DFT results

## 4H-silicon carbide, interstitial hydrogen complexed with interstitial hydrogen, 4H polytype, charge -1, spin 1/2, about C1 symmetry, nucleus: C with 4 Si at 1.88 to 1.95 Å and 1 H at 2.10 Å, 2.1 Å from the atom with the most spin
r2SCAN on HSE06 geometries results
remark: this charge is never the stable one; in a test radical the isotropic part was over 25% off the all-electron value
isotropic ¹³C hyperfine coupling constant: 26.8 MHz
¹³C anisotropic hyperfine parameter b (A∥ = a + 2b): 4.21 MHz